Calculated properties

Formula & System & Functional & Remark & a$_{iso}$(¹¹B) [MHz] & Axial part b of the boron-11 hyperfine tensor (where A∥ = a + 2b) [MHz] \\
\hline
c-BN & antisite B on the N sublattice (B$_{N}$), charge +1, spin 1/2, about Cs symmetry, nucleus: B with 4 N at 1.55 to 1.57 Å, 4.0 Å from the atom with the most spin, mean of 2 alike & r2SCAN on HSE06 geometries & the ground state is unsure; in a test radical the isotropic part was over 25% off the all-electron value & 7.12 & 1.85 \\